Simulation summary

Within HSE06, chalcopyrite Ga₀.₅Al₀.₅N is found to have a least vertical distance from the electrons' band to the next, near its edge, in HSE06, up to 5 eV of 0.25 eV.

orthorhombic H₂O₄SiSr (Fdd2) was studied in HSE06, where its least vertical distance from the electrons' band to the next, near its edge, in HSE06, up to 5 eV equals 1.39 eV.

cubic O₈SnTe₃ (Ia3̄) was studied in HSE06, where its least vertical distance from the electrons' band to the next, near its edge, in HSE06, up to 5 eV equals 0.30 eV.

Within HSE06, trigonal Al₃Be₄GaMg₂N₈ (P3̄m1) is found to have a least vertical distance from the electrons' band to the next, near its edge, in HSE06, up to 5 eV of 0.37 eV.

Within HSE06, monoclinic Al₆Be₈Ge₂Mg₃N₁₆ (C2/m) is found to have a least vertical distance from the electrons' band to the next, near its edge, in HSE06, up to 5 eV of 0.42 eV.

monoclinic O₉Sr₃W₂ (C2/c) was studied in HSE06, where its least vertical distance from the electrons' band to the next, near its edge, in HSE06, up to 5 eV equals 0.00 eV.

MgGaAlON2 (Cmc21) was studied in HSE06, where its least vertical distance from the electrons' band to the next, near its edge, in HSE06, up to 5 eV equals 2.48 eV.

delafossite copper scandium oxide (R3̄m) was studied in HSE06, where its least vertical distance from the electrons' band to the next, near its edge, in HSE06, up to 5 eV equals 1.55 eV.

Within HSE06, monoclinic Ga₂O₇Si₂ (P2₁/c) (carriers: electrons) is found to have a least vertical distance from the electrons' band to the next, near its edge, in HSE06, up to 5 eV of 1.66 eV.

monoclinic Al₁₀BeGa₂O₂₄Zn₅ (C2) (carriers: electrons) was studied in HSE06, where its least vertical distance from the electrons' band to the next, near its edge, in HSE06, up to 5 eV equals 1.49 eV.

Within HSE06, orthorhombic STeTh (Pnma) (carriers: electrons) is found to have a least vertical distance from the electrons' band to the next, near its edge, in HSE06, up to 5 eV of 0.76 eV.

hexagonal O₉Si₃Y₂ (P6₃/mcm) was studied in HSE06, where its least vertical distance from the electrons' band to the next, near its edge, in HSE06, up to 5 eV equals 0.44 eV.

monoclinic Ga₅IrO₁₅Si₃ (P2₁/m) was studied in HSE06, where its least vertical distance from the electrons' band to the next, near its edge, in HSE06, up to 5 eV equals 0.86 eV.

Within HSE06, pyrite-type zinc peroxide is found to have a least vertical distance from the electrons' band to the next, near its edge, in HSE06, up to 5 eV of 0.79 eV.

monoclinic As₂O₆Pb (P2₁/m) was studied in HSE06, where its least vertical distance from the electrons' band to the next, near its edge, in HSE06, up to 5 eV equals 0.00 eV.

Within HSE06, monoclinic BeO₉Si₄ (C2) is found to have a least vertical distance from the electrons' band to the next, near its edge, in HSE06, up to 5 eV of 1.53 eV.